DFT results

Ag2FeSnSe2S2 (Pc) | HSE06 (remark: not the ground state) | max. atomic spin moment m_s 3.449 Bohr magnetons